Crystal	Symmetry	System	Functional	Remark	Result
atomic Cl adsorbed on amorphous Si2N2O with 1.7 NH2, 3.4 OH and 3.4 NH per nm²	-	coverage 0.85 per nm²	r²SCAN+rVV10	one small patch, and a learned potential made the glass; the surface is metastable, as it has a lower form	deformation energy of the surface 0.26 eV; interaction energy of the deformed adsorbate and surface -1.58 eV; nonlocal dispersion term of the adsorption energy -0.15 eV; zero-point energy change on adsorption 0.02 eV; highest harmonic wavenumber of the adsorbate 158 cm-1
amorphous indium gallium zinc oxide with an atomic ratio of In:Ga:Zn = 4:1:1	-	12 Ga atoms, defect-free, quenched sample 3	HSE06 on r²SCAN geometries	such values missed their lab check; a learned potential made the glass	mean size of the quadrupole coupling C_Q of ⁷¹Ga (over all) 14.1 MHz; mean size of the quadrupole coupling C_Q of ⁷¹Ga (over the 7 bonded to 4 O) 16.4 MHz; mean size of the quadrupole coupling C_Q of ⁷¹Ga (over the 4 bonded to 5 O) 11.6 MHz
quartz (SiO2)	P3221, #154	Hf–vacancy complex (Hf_Si–V_O), charge -1, spin 1/2, about C1 symmetry, nucleus: O with 2 Si at 1.59 to 1.68 Å, 3.82 Å from the atom with the most spin	hybrid DFT (HSE06)	a lower, rearranged state exists	net p spin on the atom (in its PAW sphere) 0.008 electrons
short-circuited Al(111)/wurtzite Al0.67Sc0.33N(0001)/Al(111) capacitor	-	8 cation planes thick, ordered alloy with zigzag chains of the rarer cation, fcc Al strained to fit the film, abrupt single-domain model, with 1/3 O added for each outermost cation at its top interface, polarized toward the top interface	TASK on r²SCAN+rVV10 geometries	not checked against measurements; an electrode reconstructed	out-of-plane electric field in the film (negative if it opposes the polarization) -0.9 MV/cm
gas-phase ligand-exchange reaction MoOCl4 + AlH(CH3)2 → MoH(O)Cl3 + Al(CH3)2Cl	-	-	transition-state theory with Eckart tunneling on r²SCAN-D4//ωB97X-D3(BJ)	not checked against measurements; in ωB97M-V at 300 °C it's limited by collisions, so only an upper bound; a lower saddle may exist; overstated, as the saddle lies below the reactants	log10 of the rate constant in cm³ molecule⁻¹ s⁻¹ (100 °C, high-pressure limit) -9.5; log10 of the rate constant in cm³ molecule⁻¹ s⁻¹ (200 °C, high-pressure limit) -9.4; log10 of the rate constant in cm³ molecule⁻¹ s⁻¹ (300 °C, high-pressure limit) -9.4; log10 of the rate constant in cm³ molecule⁻¹ s⁻¹ (400 °C, high-pressure limit) -9.4
cubic CdTe	F-43m, #216	(110) antiphase boundary, after sliding sideways from the ideal structure, under 2% tensile biaxial strain in the plane	DFT (r2SCAN)	not checked against measurements	fault energy 928 mJ/m²
InGaZnO4	P2/m	Al on Ga's site next to interstitial O, Ga and Zn ordered in rows, charge +1, C1 but nearly Cs symmetry	HSE06 at r²SCAN's lattice	-	bond length O-O (at the defect) 1.299 Å; mean distance from Al to 4 O neighbours (for the defect's Al) 1.817 Å
diffusion of the interstitial Al along the Σ3 (112)[1-10] symmetric tilt grain boundary in rock-salt TiN	-	-	DFT (r2SCAN)	not checked against measurements	segregation energy from the same defect in bulk TiN (negative if bound) -7.34 eV
orthorhombic TiSi	Pnma, #62	H interstitial, most stable site, H next to 4 Ti and 4 Si, H taken from H2 gas	RPBE on rescaled r²SCAN geometries	not checked against measurements	solution energy (without zero-point energy) 0.37 eV; solution energy (with zero-point energy from r2SCAN) 0.41 eV
the first transition state in the aqueous cleavage of the Zn-O bond of Zn(OH)(H2O)2-OZn(OH)(H2O)2 (a cluster model of an oxide of In, Ga, Zn or Sn, such as IGZO or ITO) by H3PO4	-	3 further explicit waters, etchant at 1 mol/L, a path on which the metal first binds the new group; at this point: Zn-O forms	ωB97M-V/SMD//B3LYP-D4	-	Zn-O Wiberg bond order (bond to the leaving group) 0.21; intrinsic atomic orbital charge on the central Zn 1.56 e; intrinsic atomic orbital charge on the leaving O -1.18 e
the gas-phase reaction VCl → V + Cl	-	-	a collision-limit estimate on PBE0-D3(BJ)	not checked against measurements; a ground state's spin is unsure	log10 of an upper bound on the high-pressure rate constant in s⁻¹ (200 °C) -35.7; log10 of an upper bound on the high-pressure rate constant in s⁻¹ (300 °C) -26.9; log10 of an upper bound on the high-pressure rate constant in s⁻¹ (400 °C) -20.7
Cl-covered Pt(110) at a coverage of 9.2 Cl atoms/nm², starting from the clean surface	-	removal of one surface atom as PtCl2(g), 0.87 nm² cell	r²SCAN+rVV10	not checked against measurements; an upper bound; its electronic state is in doubt	removal energy (at the easiest site found, with any ligands taken from the surface) 3.58 eV